Computed values

compound & symmetry & system & functional & result \\
\hline
Ca$_{6}$ZnAl & I4/mmm, No. 139 & (100) surface, 5.3 Å film & HSEsol & work function φ 3.00 eV \\
RhPtGa$_{4}$ & P4/mmm, No. 123 & - & PBEsol & density of states within about 0.4 eV of the Fermi energy 0.445 states/eV per atom \\